Computed values

With optPBE-vdW, we obtain for kesterite Cu2ZnGeTe4 a theoretical widest band gap in the vicinity of the Fermi level of 0.346 eV and a theoretical energy gap between occupied and unoccupied states of 0.000 eV.

With HLE16, we obtain for Sn3Si2GeN8 [Cm] a theoretical electronic band gap of 1.56 eV.